## CuBSi4N4 (P-43m, no. 215)
CAM-B3LYP results
calculated smallest direct gap: 3.791 eV

## Ti8C2N3 (C2/m, no. 12)
r2SCAN results
density of states within about 0.4 eV of the Fermi level: 0.507 states/eV per atom

## Cu2InBi (Pmm2)
HSE06 results
formation energy: 0.18 eV per atom

## Sr2CoGe (strontium cobalt germanide) (R3m, no. 160), -2% [0001] uniaxial strain
PET-OMat-S (machine-learned potential) results
volume: 30.8 Å³ per atom